[r²SCAN] Sr2Cu4AuAs3 (P-4m2): states at Fermi level with spin-orbit coupling = 0.26 per eV per atom
[r²SCAN] Yb3Rh2H12 (P-3m1): electrons per atom (filled shells, Yb 5d) = 1.5, band centre from the valence band top (filled shells, Yb 5d) = -5.26 eV, electrons per atom (filled shells, Yb 4f) = 13.8, band centre from the valence band top (filled shells, Yb 4f) = -0.10 eV, electrons per atom (filled shells, Rh 4d) = 8.2, band centre from the valence band top (filled shells, Rh 4d) = -4.60 eV
[r2SCAN shifted to the HSE06 gap + spin-orbit coupling] SrPo(BO3)2 (R-3): refractive index at long wavelengths = 1.96, electronic permittivity = 3.86, refractive index at 589 nm = 2.03, birefringence at long wavelengths = 0.112, birefringence at 589 nm = 0.134, Abbe number = 18
[r²SCAN] Cu3SiSeS3 (Cm): elastic constant (C44) = 45.1 GPa, elastic constant (C55) = 45.4 GPa, elastic constant (C66) = 17.9 GPa, elastic constant (C15) = -0.7 GPa, elastic constant (C25) = -0.8 GPa, elastic constant (C35) = -2.0 GPa